Cs$_{3}$SnGe$_{2}$Br$_{9}$ [P-3m1, trigonal] by r2SCAN+rVV10 => mean Bader charge (Cs) 0.87 e, mean Bader charge (Sn) 1.19 e, mean Bader charge (Ge) 0.99 e, mean Bader charge (Br) -0.64 e
Cu$_{11}$Zn [P2/m, monoclinic] by r²SCAN => mean Bader charge (Cu) -0.02 e, mean Bader charge (Zn) 0.24 e
Tl-2201 (Tl-2201) [I4/mmm, tetragonal] by r2SCAN+U => mean Bader charge (Tl) 1.40 e, mean Bader charge (Ba) 1.56 e, mean Bader charge (Cu) 1.10 e, mean Bader charge (O) -1.17 e
rock-salt LiCl [Fm-3m] by r²SCAN => mean Bader charge (Li) 0.91 e, mean Bader charge (Cl) -0.91 e
Sc3PtN [Pnma] by r²SCAN => mean Bader charge (Sc) 1.62 e, mean Bader charge (Pt) -2.87 e, mean Bader charge (N) -1.99 e
C13H13N3O4 [Pc] by r2SCAN+rVV10 => mean Bader charge (C) 0.27 e, mean Bader charge (H) 0.19 e, mean Bader charge (O) -0.89 e, mean Bader charge (N) -0.79 e
MgHfZr$_{4}$ [P2$_{1}$/m, monoclinic] by r²SCAN => mean Bader charge (Mg) 1.32 e, mean Bader charge (Hf) -0.91 e, mean Bader charge (Zr) -0.10 e
paraelectric lithium niobate [R-3c, rhombohedral] by r²SCAN => mean Bader charge (Li) 0.91 e, mean Bader charge (Nb) 2.92 e, mean Bader charge (O) -1.28 e
Hf$_{3}$Au$_{2}$Al [Fd-3m, cubic] by r²SCAN => mean Bader charge (Hf) 1.06 e, mean Bader charge (Au) -2.32 e, mean Bader charge (Al) 1.48 e
Ti13Rh8Al9 [R3m] by r²SCAN => mean Bader charge (Ti) 1.23 e, mean Bader charge (Rh) -3.35 e, mean Bader charge (Al) 1.21 e
K2SrZnBi2 [Pmc21] by r2SCAN+rVV10 => mean Bader charge (K) 0.71 e, mean Bader charge (Sr) 1.38 e, mean Bader charge (Zn) 0.09 e, mean Bader charge (Bi) -1.44 e
LiBaLaS$_{3}$ [Pnma, orthorhombic] by r2SCAN+rVV10 => mean Bader charge (Li) 0.87 e, mean Bader charge (Ba) 1.46 e, mean Bader charge (La) 1.93 e, mean Bader charge (S) -1.42 e
Sr2Mg12Au7 [P-6] by r²SCAN => mean Bader charge (Sr) 1.39 e, mean Bader charge (Mg) 1.48 e, mean Bader charge (Au) -2.93 e
Cs$_{2}$LiMoCl$_{6}$ [R-3m, rhombohedral] by r2SCAN+U+rVV10 => mean Bader charge (Cs) 0.88 e, mean Bader charge (Li) 0.92 e, mean Bader charge (Mo) 1.74 e, mean Bader charge (Cl) -0.74 e
manganese metastannate [Pnma, orthorhombic] by r2SCAN+U => mean Bader charge (Mn) 1.53 e, mean Bader charge (Sn) 2.58 e, mean Bader charge (O) -1.37 e
CaZn$_{3}$Si$_{2}$ [C2/m, monoclinic] by r²SCAN => mean Bader charge (Ca) 1.39 e, mean Bader charge (Zn) 0.05 e, mean Bader charge (Si) -0.78 e
ZrNBr [Pmmn] by r2SCAN+rVV10 => mean Bader charge (Zr) 2.36 e, mean Bader charge (N) -1.70 e, mean Bader charge (Br) -0.66 e
LuZn$_{3}$ [Pnma, orthorhombic] by r²SCAN => mean Bader charge (Lu) 1.57 e, mean Bader charge (Zn) -0.52 e
Sc3Br7Cl [Cm] by r2SCAN+rVV10 => mean Bader charge (Sc) 1.82 e, mean Bader charge (Br) -0.67 e, mean Bader charge (Cl) -0.76 e
CaMoF$_{6}$ [R-3, rhombohedral] by r2SCAN+U => mean Bader charge (Ca) 1.72 e, mean Bader charge (Mo) 2.67 e, mean Bader charge (F) -0.73 e
Ca$_{2}$SbAt [R-3m, rhombohedral] by r2SCAN+rVV10 => mean Bader charge (Ca) 1.44 e, mean Bader charge (Sb) -2.01 e, mean Bader charge (At) -0.86 e
TcAuAl$_{2}$ [P4/mmm, tetragonal] by r²SCAN => mean Bader charge (Tc) -1.76 e, mean Bader charge (Au) -2.06 e, mean Bader charge (Al) 1.91 e
Ti$_{12}$Ga$_{3}$Sn [Pmmm, orthorhombic] by r²SCAN => mean Bader charge (Ti) 0.59 e, mean Bader charge (Ga) -1.77 e, mean Bader charge (Sn) -1.81 e
LiBa$_{4}$W$_{2}$N$_{7}$ [P2/c, monoclinic] by r²SCAN => mean Bader charge (Li) 0.88 e, mean Bader charge (Ba) 1.46 e, mean Bader charge (W) 2.30 e, mean Bader charge (N) -1.61 e